Calculated properties

PBE+D4 predicts that a (11-20) film of KCaCO3F (about 8 Å thick, with S for the outermost O) has an ionization potential (IP) of 5.53 eV.

revPBE+D3(BJ) predicts that the (10-10) w-indium nitride surface (t_film = 6.2 Å) has an ionization potential (IP) of 5.02 eV.

LDA predicts that the (11-20) surface of In3Ga2P2As3 (R3m) (6.2 Å film) has an ionization potential (IP) of 5.22 eV.

rev-vdW-DF2 gives a nanosheet of 1T-platinum diselenide (2-layer slab) an ionization potential (IP) of 5.11 eV.

rev-vdW-DF2 gives a sheet of PbGeS3 (P21/c) (2 layers) an ionization potential (IP) of 6.07 eV.

LAK gives the (11-20) ordered AlAs0.5Sb0.5 surface (R3m) (t_film = 10.6 Å) an ionization potential (IP) of 5.19 eV.

PBE gives the (110) zinc-blende gallium arsenide surface (t_film = 4.1 Å) an ionization potential (IP) of 5.25 eV. In experiments on it, the ionisation energy is 5.56 eV ((110) face).

PBEsol gives the (010) face of calcium orthostannate (Ca2SnO4) (Pbam) (t_film = 9.7 Å) an ionization potential (IP) of 5.17 eV.

HSE06+D3(BJ) gives a neutral C-on-Ge antisite in a sheet of GeC (32-atom cell) an ionization potential (IP) of 5.22 eV.

PBEsol predicts that the (10-10) wurtzite magnesium oxide surface (P6_3mc) (t_film = 11.4 Å) has an ionization potential (IP) of 5.47 eV. When MgO (Fm-3m) is measured, the ionisation energy is 6.7 eV (MIES).

HSE06 predicts that a nanosheet of boron nitride (BN) (P-6m2) (3-layer slab) has an ionization potential (IP) of 6.60 eV.

PBEsol predicts that a (11-20)-oriented slab of AsP (film thickness ~9 Å) has an ionization potential (IP) of 4.96 eV.

LDA gives a nanosheet of Sn3ZrSe8 (P-3m1) (1L nanosheet) an ionization potential (IP) of 6.13 eV.

HSE06@PBE predicts that the (10-10) wurtzite aluminum phosphide surface (P6_3mc) (t_film = 13.4 Å) has an ionization potential (IP) of 6.17 eV.

r²SCAN gives the (11-20) GaBNP surface (R3m) (t_film = 9.6 Å) an ionization potential (IP) of 5.27 eV.

r²SCAN gives the (100) GaIn2Sc3N6 surface (C2/m) (t_film = 9.7 Å) an ionization potential (IP) of 4.31 eV.